At the one-shot HSE06 on r2SCAN+rVV10 orbitals and geometries level, a free-standing ZrO₂ slab (parent phase: polar orthorhombic Pca21, orientation: (100), cation layers: 6) (bulk P along [001], 2 surface oxygen per face per 26 Å² cell replaced, each by 2 fluorine atoms) (remark: not checked against measurements; the k-mesh can miss a band edge) shows an Eea relative to the bulk conduction-band edge (mean of both sides) of 4.51 eV. According to HSE06 on r2SCAN+rVV10 geometries, a free-standing HfO₂ slab (parent phase: polar orthorhombic Pca21, orientation: (100), cation layers: 6) (bulk P along [001], 2 surface oxygen per face per 25 Å² cell replaced, each by 2 fluorine atoms) (remark: not checked against measurements; the k-mesh can miss a band edge) has an Eea relative to the bulk conduction-band edge (mean of both sides) of 4.19 eV.